{"formula": "zinc-blende boron monophosphide(110) surface", "case": "8.0 Å thick", "xc": "revPBE", "ionization potential (IP) [eV]": 5.63}
{"formula": "orthorhombic Ba2InBi(010) surface", "sg": "Amm2, no. 38", "case": "8.0 Å thick", "xc": "PBE", "N(E) within ~0.2 eV of E_F [states/eV per atom]": 0.983}
{"formula": "cubic Ga4P3N", "sg": "P-43m, no. 215", "xc": "PBE", "atomic volume [Å³ per atom]": 18.3}
{"formula": "tetragonal NaSnBi2", "sg": "P4/mmm, no. 123", "xc": "revTPSS", "atomic volume [Å³ per atom]": 28.4}
{"formula": "gamma-CuBr", "sg": "F-43m", "case": "(110) surface, 6.1 Å film", "xc": "HSE06", "ionization potential (IP) [eV]": 6.33}
{"formula": "hexagonal TaW2C3(11-20) surface", "sg": "P-6m2, no. 187", "case": "8.8 Å thick", "xc": "PBEsol", "mean NN distance [Å]": 2.117, "extent of the slab's atomic coordinates along the surface normal [Å]": 7.317, "min. internuclear distance [Å]": 2.015}
{"formula": "rhombohedral TaNbCN(11-20) surface", "sg": "R3m, no. 160", "case": "4.7 Å thick", "xc": "PBEsol", "mean NN distance [Å]": 2.129, "extent of the slab's atomic coordinates along the surface normal [Å]": 3.175, "min. internuclear distance [Å]": 2.065}
{"formula": "cubic zirconium oxide sulfide(001) surface", "case": "11.3 Å thick", "xc": "HSE06@PBE", "ionization potential (IP) [eV]": 5.29}
{"formula": "orthorhombic Sc3In2N5", "sg": "Immm, no. 71", "xc": "PBEsol", "hole effective mass (harmonic mean over directions) [m_e]": 0.438}
{"formula": "rhombohedral NaBiSSe(11-20) surface", "sg": "R3m, no. 160", "case": "4.1 Å thick", "xc": "HSE06@PBE", "calculated VBM–CBM gap [eV]": 2.92}
{"formula": "rhombohedral Ti2NO(11-20) surface", "sg": "R-3m, no. 166", "case": "7.5 Å thick", "xc": "PBEsol", "mean NN distance [Å]": 2.024, "extent of the slab's atomic coordinates along the surface normal [Å]": 6.095, "min. internuclear distance [Å]": 2.001}
{"formula": "orthorhombic TaNbAsP", "sg": "Imm2, no. 44", "xc": "PET-OMAD-S (machine-learned potential)", "atomic volume [Å³ per atom]": 16.3}
{"formula": "hexagonal Ti4CdAlC2(11-20) surface", "sg": "P-6m2, no. 187", "case": "7.6 Å thick", "xc": "PBEsol", "mean NN distance [Å]": 2.228, "extent of the slab's atomic coordinates along the surface normal [Å]": 5.976, "min. internuclear distance [Å]": 1.965}
{"formula": "4H-SiC", "sg": "P63mc", "case": "(10-10) surface, 5.4 Å film, hydrogen-capped", "xc": "PBE", "conduction band minimum below the vacuum level [eV]": 1.94}
{"formula": "spinel cadmium indium oxide", "case": "neutral missing O atom, 28-atom supercell, elemental reference states", "xc": "SevenNet-l3i5 (machine-learned potential)", "E_form [eV]": 3.95}
{"formula": "LiNbO2", "sg": "P63/mmc", "case": "Ti substituting for Nb, 25% Ti", "xc": "r2SCAN", "calculated widest band gap in the vicinity of the Fermi level [eV]": 2.025, "calculated ε(lowest unoccupied) − ε(highest occupied) [eV]": 0.128}
{"formula": "orthorhombic K2PbPCl(100) surface", "sg": "Cmmm, no. 65", "case": "6.5 Å thick", "xc": "PBE", "γ_surf [J/m2]": 0.01}
{"formula": "rhombohedral PbSnTe2(11-20) surface", "sg": "R-3m, no. 166", "case": "8.9 Å thick", "xc": "SCAN", "ionization potential (IP) [eV]": 4.55}
{"formula": "rhombohedral AgCuAl2", "sg": "R3m, no. 160", "xc": "r2SCAN", "N(E) within ~0.4 eV of E_F [states/eV per atom]": 0.289}
{"formula": "HfTiGe2Si2", "sg": "F222", "case": "(110) surface, 8.6 Å film", "xc": "LDA", "E_vac − E_F [eV]": 4.05}
{"formula": "rhombohedral Al2PAs(11-20) surface", "sg": "R3m, no. 160", "case": "6.0 Å thick", "xc": "PBE", "mean NN distance [Å]": 2.382, "extent of the slab's atomic coordinates along the surface normal [Å]": 4.523, "min. internuclear distance [Å]": 2.333}
{"formula": "MgCdSn2O6", "sg": "R3", "case": "In substituting for Sn (site 2 of 2), 12.5% In", "xc": "PBEsol", "a [Å]": 5.407, "c [Å]": 14.40, "⟨d⟩ from the doped site to its 6 NNs [Å]": 2.183, "per-atom volume change ΔV/V_0 [%]": 0.179}
{"formula": "monoclinic SnMoS4", "sg": "Cm, no. 8", "xc": "LDA", "calculated VBM–CBM gap [eV]": 0.00}
{"formula": "orthorhombic VSnO4(100) surface", "sg": "Cmmm, no. 65", "case": "6.5 Å thick", "xc": "vdW-DF-C09", "remark": "doubtful: it includes the strain energy of another functional's geometry", "γ_surf [J/m2]": 1.06}